Simulation summary

According to r2SCAN+U, a neutral vacant O site ($\mathrm{Va_{O}}$) in Al$_{2}$WO$_{6}$ (Pbcn) has a net magnetic moment of the vacancy supercell relative to the pristine supercell of 0.00 μ_B. At the r2SCAN meta-GGA level, a neutral B vacancy in Zr4BN (C2/m) shows a net magnetic moment of the vacancy supercell relative to the pristine supercell of 0.00 μ_B.